Computed values

## Ga2Mo3TiC2 (P3m1)
GGA-PBEsol results
bulk modulus: 196 GPa

## In2Ga3BP6 (Pmm2)
r2SCAN meta-GGA results
formation energy: -0.29 eV/atom